DFT results

amorphous Al2O3 with 7.2 F per nm², surface Al atom (bonded to 3 O and F; 1.7 Å below the adsorbate-free surface's top heavy atom) beside reacted InMe3 (split into C2H6In (on F) and CH3 (on Al)), coverage 0.90 per nm² by HSE06 ΔSCF on r2SCAN+rVV10 geometries (remark: its lab check passed, but had no case like this; one small patch, and a learned potential made the glass; the surface is metastable, as it has a lower form; other products may be lower) -> E_B(Al 2p3/2) − E_B(substrate Al 2p3/2) -0.66 eV
interstitial O2 molecule in a-InZnO with In:Zn = 1:1, average over sites adjacent to voids by HSE06 (remark: a learned potential made the glass; not checked against measurements, and a related check on crystals missed) -> trap depth E_c − E_t (2-/0) 0.45 eV, trap depth E_c − E_t (2-/-) 0.28 eV
Mo(110) with an adatom, reaction Mo* + 2 Hhfac(g) → Mo(hfac)2(g) + H2(g) at the added Mo atom (originally bonded to 4 Mo), 1.75 nm² cell by rev-vdW-DF2//r2SCAN+rVV10 (remark: not checked against measurements; another spin state is close in energy) -> total reaction energy per atom removed 0.79 eV
an isolated pair of neutral P and Te atoms, lowest electronic state found, head-on collision, by centre-of-mass energy by scalar-relativistic ωB97M-V (remark: not checked against measurements) -> turning-point distance for a collision energy of 1000 eV 0.570 Å, turning-point distance for a collision energy of 3000 eV 0.3829 Å
WBr5(a) + Si(a) → WBr4(a) + SiBr(a) on tetragonal WSi2(112) (Si-terminated) by harmonic transition-state theory on optB88-vdW//rev-vdW-DF2 (remark: the same calculation in rev-vdW-DF2 missed its lab check on barriers; the surface itself rearranges; further bonds break past the saddle) -> log₁₀(k_−1/s⁻¹), reverse step, per site with θ = 1 for each reacting adsorbate, T = 300 °C 3.7
rhombohedral yttrium oxyfluoride [R-3m, no. 166], substitutional C on the O site (C_O) by r²SCAN -> Bader charge of the C atom in charge state +6 2.28 e, Bader charge of the C atom in charge state +4 1.06 e, Bader charge of the C atom in charge state +2 -0.16 e, Bader charge of the C atom in charge state +1 -0.73 e, Bader charge of the C atom in charge state 0 -1.27 e, Bader charge of the C atom in charge state -1 -1.71 e
monoclinic zirconium oxide [P2_1/c, no. 14], substitutional Os on the Zr site (Os_Zr), lowest-energy structure taken separately for each charge by HSE06 (remark: the supercell may bias an open shell's anisotropy; not checked against measurements) -> lowest principal value of the defect elastic dipole, q = -1, Fermi energy at the valence-band maximum (expansion positive) -5.9 eV, intermediate principal double-force moment of the defect (elastic dipole, positive = expansive), charge -1, Fermi level at the top of the valence band -1.6 eV, largest principal value of the elastic dipole tensor in charge state -1 with the Fermi level at the VBM (positive for lattice expansion) 3.5 eV
crystalline ZnF2 [P42/mnm], etch reaction ZnF2(s) + PMe3(g) → ZnF2(PMe3)(g) by HSE06-D3(BJ)//r2SCAN+rVV10 (remark: only r2SCAN+rVV10 has a lab check's verdict) -> total reaction energy per atom removed 1.51 eV
the reaction Ru(cymene)* → Ru(cyclo[C(CH(CH3)2)CHCHC(CH2)CHCH])* + H* on Ru(0001), cymene: p-cymene by harmonic transition-state theory on RPBE//rev-vdW-DF2 -> log10 k_fwd (s⁻¹) at 200 °C 3.1, log10 k_fwd (s⁻¹) at 300 °C 4.8, log10 k_fwd (s⁻¹) at 400 °C 6.0, log₁₀(k_−1/s⁻¹), reverse step, per site with θ = 1 for each reacting adsorbate, T = 300 °C 9.2
gaseous RuHI2 by ωB97M-V//PBE0-D3(BJ) -> spin multiplicity 2S+1 of the electronic ground state 4
monoclinic HfO2 [P21/c], W on Hf's site, net spin 2 μB at charge -2 and 1 μB at charge -3, in a metastable form at charge -2 by HISS (remark: one charge is never the lowest (negative U); the same atoms are lower as another defect; one vibration describes it poorly; the host also self-traps holes; such values missed their lab check) -> spectral width of the emission at T = 0 K (h⁺ capture, initial q = -3) 0.45 eV
low-density amorphous InGaZnO4 (5.53 g/cm³), O atom (neighbours Ga at 1.87 Å (which has 4 O), Ga at 1.91 Å (3 O), In at 2.12 Å (5 O); 3.0 Å from the defect) at an O vacancy (charge 0; the missing O was bonded to 1 In, 1 Ga and 1 Zn; nearest metals Ga at 1.5 Å, Zn at 1.7 Å, In at 2.1 Å, Ga at 2.8 Å and Ga at 3.3 Å) by LAK with a full core hole on r2SCAN geometries (remark: such values missed their lab check; a learned potential made the glass) -> O K-edge absorption onset shift relative to the same atom without the defect -0.44 eV, defect-induced shift of the same atom's O K-edge absorption centroid 0.01 eV
polar orthorhombic (Pca21) HfO2 with Gd on 3.12% of the cation sites and F on 1.56% of the anion sites, stress-free, one quasi-random Hf31GdO63F cell, uniform polarization reversal through the tetragonal structure by LDA (remark: not checked against measurements) -> activation barrier for ferroelectric switching 74.5 meV per formula unit, end-point energy difference of the switching path (final minus initial) at fixed dopant arrangement 2.8 meV per formula unit, half of the polarisation reversal 2P_s along the c-axis 54.8 μC/cm²
decomposition of surface-bound CH to surface-bound carbon and hydrogen atoms on hafnium/nitrogen-terminated HfN(100) by optB88-vdW//rev-vdW-DF2 (remark: not checked against measurements; the program warned about an electronic state) -> energy of reaction with all species adsorbed separately 0.05 eV
BN/In2Te3 heterobilayer with polar α-In2Se3-type In2Te3, √3×√3 on 1×1 cells, rotated by 30°, the polar layer strained to fit, the polar layer's dipole towards BN, which lies on its fourfold side by HSE06 on r2SCAN+rVV10 geometries (remark: not checked against measurements) -> valence band maximum relative to the vacuum above (at 0.29 of the way from Γ to M in the supercell's folded zone) -4.769 eV, contribution of layer 1 from the bottom to the valence band maximum 100 %, contribution of layer 2 from the bottom to the valence band maximum 0.00 %, conduction band minimum at the supercell Γ point relative to the vacuum level above -3.465 eV, contribution of layer 1 from the bottom to the conduction band minimum 99 %, contribution of layer 2 from the bottom to the conduction band minimum 1 %
CH2NH bound to the Si-terminated (210) face of HfSi (unit cell with b < c < a) by rev-vdW-DF2 (remark: this method missed its lab check) -> binding energy to the surface (negative if bound) -1.88 eV, energy of formation from CH4(g), NH3(g) and H2(g) 0.53 eV